DFT results

[DD-r2SCANH] RaMnTeO6 (P312), at 6 GPa: calculated bandgap = 4.69 eV
[r2SCAN0] Pb3Si3N8 (P-6): calculated bandgap = 2.04 eV
[r2SCAN+rVV10] double perovskite ZnUBa2O6, (001)-plane biaxial strain: +3%: calculated minimum direct band gap = 1.863 eV
[PBEsol] Mg2FeO4 (Cmmm), spins up-up-down (remark: doubtful: the smearing may have much effect on the result): energy relative to the FM-initialized state = -0.367 meV per Fe atom
[HSE06] Ag3GeF7 (R3m): calculated bandgap = 2.72 eV
[PBEsol] Ag2Li2TiS4 (Cm): energy relative to the I-42m ordering = -25.71 meV per atom
[r2SCAN] Hf2S (P63/mmc), -2.4% uniaxial strain along [1-100]: average volume per atom = 19.2 Å^3/atom
[PBEsol+D3] TlSnBi (I4mm) (remark: doubtful: it relaxed to a cell whose proportions differ from the given one's by over 8%): average volume per atom = 27.9 Å^3/atom
[PBEsol] LaScO3 (R-3c), on the lattice of LaAlO3: harmonic average of the effective mass of holes over crystal directions = 0.762 m0
[HSE06] CdLi4N2 (C2/m), (0001)-plane biaxial strain: -1.2% (remark: doubtful): CBM effective mass = 0.55 m0
[r2SCAN] NiPd4Co5 (P3m1): magnetic moment = 1.18 μ_B/atom
[PBEsol] Sn2CoCu4Ag (Pmm2): magnetic moment = 0.07 μ_B/atom
[HSE06] LiHSe (Cc): calculated bandgap = 3.82 eV
[LDA] C4H8N3O4P (P1), under 1.5 GPa (remark: doubtful): CBM effective mass = 2.65 m0
[TM] SnSiC4N8 (P-43m): average volume per atom = 24.4 Å^3/atom
[PBEsol] In4Al2SbAs5 (P3m1): average volume per atom = 27.4 Å^3/atom
[BEEF-vdW] Al3Fe5 (Cmmm), under uniaxial strain of +0.75% in the [001] direction: mean density of states in a window of roughly ±0.2 eV centred on E_F = 1.154 states/eV per atom, near-E_F spin polarization = -62.35 %, maximum atom-resolved spin moment = 2.495 μ_B
[HSE06] Al3Cu2Ni2 (I4mm), +2.4% equibiaxial strain in (001), other strain components zero: calculated bandgap = 0.00 eV
[OFR2] ZrRuCoGa (P4/nmm): magnetic moment = 0.05 μ_B/atom
[r2SCAN] Al7PSb6 (I-4m2), uniaxial ε_[100] = +1.5%, ε_⊥ = 0: energy difference ΔE with respect to the unstrained lattice = 2.182 meV per atom, uniaxial stress σ (positive in tension) = 1.626 GPa
[PET-MAD-S 1.6 (machine-learned potential)] Cu2HgGeTe4 (Ama2): transverse sound velocity v_t of the polycrystalline aggregate = 1.543 km s⁻¹, Debye temperature derived from elastic moduli = 168.0 K
[vdW-DF2] VMo3Te8 (Pmm2): mean density of states in a window of roughly ±0.4 eV centred on E_F = 0.449 states/eV per atom, near-E_F spin polarization = -9.12 %, maximum atom-resolved spin moment = 0.931 μ_B
[PBEsol] Ti2ScN (R-3m): ΔH_f = -0.97 eV atom⁻¹
[vdW-DF-C09] Ga2ZnCuRh4 (P4/mmm), P4/mmm ordering, 67% unlike pairs: mean density of states in a window of roughly ±0.4 eV centred on E_F = 0.698 states/eV per atom